Simulation summary

Task: estimate the DFT-HSE06 result for an C atom in an interstitial position near the boundary between nitrided SiO2 and 4H-SiC polar faces (5.6 Å into the amorphous SiO2 from interface 1, the Si face, (0001), of 4H-SiC against nitrided SiO2, bonded to 1 O + 1 Si at charge +2, bonded to 1 O + 2 Si at charge -1) (remark: one site in one model; one charge is only metastable; includes a wider rearrangement of the stack; not converged with the cell's size; this method missed its lab check).
Answer: (+2/+1) charge transition level above the VBM of 4H-SiC -0.41 eV, EC − ε(+2/+1) of 4H-SiC 3.55 eV, thermodynamic charge-state transition energy (+2/+1) measured from the valence band top of amorphous SiO2 2.10 eV and E_CBM(a-SiO2) − ε(+2/+1) 5.37 eV